Simulation summary

SnHf₂N MAX phase by r²SCAN → shear modulus 83 GPa, Young's modulus 213 GPa
PdCaSr (101) in #62 by r²SCAN → work function 2.63 eV